First-principles data

DFT (PBEsol) gives ordered Sn₀.₅Ge₀.₅Te [Cm, #8] a shortest interatomic distance d_min of 2.860 Å.

DFT (PBEsol) gives ordered Mg₀.₅Zn₀.₅O [C2/m, #12] a shortest interatomic distance d_min of 2.099 Å.

DFT (PBEsol) predicts that Fe₅Co₂ [C2/m, #12] has a shortest interatomic distance d_min of 2.405 Å.

DFT (PBEsol) predicts that TiW₆ [C2/m, #12] has a shortest interatomic distance d_min of 2.702 Å.

DFT (PBE) predicts that Fe₃Co₂Pt [P2/m, #10] has a shortest interatomic distance d_min of 2.408 Å.

DFT (PBEsol) predicts that Rh₃Te₄ [C2/m, #12] has a shortest interatomic distance d_min of 2.603 Å.

DFT (r2SCAN) predicts that NbAsP [C2/m, #12] has a shortest interatomic distance d_min of 2.221 Å.

DFT-LDA predicts that manganese molybdate [P2/c, #13] (remark: not the ground state) has a shortest interatomic distance d_min of 1.844 Å.

DFT (r2SCAN) predicts that Ru4Cu3Al3 [C2/m] has a shortest interatomic distance d_min of 2.450 Å.

DFT (PBEsol) gives Zn6TeS2Se3 [C2] a shortest interatomic distance d_min of 2.332 Å.

DFT (PBEsol) predicts that monoclinic tricobalt tetraselenide has a shortest interatomic distance d_min of 2.313 Å.

DFT (r2SCAN) gives ordered Hf₀.₅Ti₀.₅Si [P2₁/m, #11] a shortest interatomic distance d_min of 2.406 Å.